First-principles data

Compound & Case & Functional & Remark & Activation energy from the adsorbed reactant [eV] \\
\hline
dissociation of adsorbed CH$_{3}$CH$_{2}$CH$_{2}$CH$_{2}$ into adsorbed CH$_{3}$CH$_{2}$CHCH$_{2}$ and H on Mo(110) & - & rev-vdW-DF2 & this method missed its lab check & 0.25 \\
reaction Ru(EtCp)(dmpd)* → Ru(dmpd)* + (EtCp)* on Ru(0001) precovered with 1.3 (EtCp) per nm² & 1.59 nm² cell, dmpd: 2,4-dimethylpentadienyl & RPBE//rev-vdW-DF2 & DFT didn't follow the whole path; the saddle is mainly another motion than the bond's breaking; the reactant is unbound in this method, so this means little & 1.53 \\